Task: estimate the LDA result for Ir-site Ag (Ag_Ir) in TaIrSi in Pnma (x_Ag = 12.5%).
Answer: density of states within about 0.4 eV of the Fermi energy 0.383 states/eV per atom

Task: estimate the PET-OMat-S (machine-learned potential) result for Mn3Zn2Ga2 in C2/m.
Answer: bulk modulus K 82 GPa